First-principles data

Compound & Space group & Case & Theory & Remark & Quadrupole coupling eQVzz/h of ¹¹⁵In [MHz] & Net spin on the atom (in its Voronoi cell) [electrons] \\
\hline
bixbyite In2O3 & Ia-3 & Al on In's site next to Mg on In's site, charge 0, spin 1/2, on the In site with 6 O at a mean 2.18 Å and the In site with 6 O at a mean 2.19 Å, about C1 symmetry, nucleus: In with 6 O at 2.10 to 2.26 Å, 3.93 Å from the atom with the most spin & PBEsol on HSE06 geometries & a lower, rearranged state exists & 131 & -0.001 \\